Computed values

When NiSb4Te7 [P-3m1] is calculated with rev-vdW-DF2, the cell volume per atom is 29.7 Å^3/atom.

We ran MACE-MPA-0 (machine-learned potential) on LuCu7O12 [Im-3] (remark: without LO-TO splitting) and found that its top zone-centre optical mode is 528 cm^-1.